First-principles data

SiO2/Si(110), Si atom (bonded to 1 O at 1.66 Å and 3 Si at 2.32 to 2.35 Å; 4.3 Å from the defect's centre; 1.1 Å into the Si from the interface) at interstitial H (charge -1; 2.6 Å into the Si from the interface) in a stack by hybrid DFT (HSE06) (remark: one small model of the interface) => ground-state IAO charge of Si 0.52 e